Computed values

When LuYPCl (R3m) is calculated with PBEsol, the lattice constant a is 3.917 Å, the lattice constant c is 19.12 Å, the density is 6.478 g/cm³, the mean distance to the nearest neighbour is 2.693 Å and the shortest distance between two atoms is 2.612 Å.

When a sheet of Bi₃SbO₄Br₄ is calculated with LDA (remark: doubtful), the ionization potential is 6.82 eV.

When a (001) film of SrH2 (about 14 Å thick, with Br for the outermost H) is calculated with r2SCAN+D4, the electron affinity is 2.44 eV.

When MgHg2Zn3O6 (C2) is calculated with PBEsol, the formation energy is -1.24 eV per atom.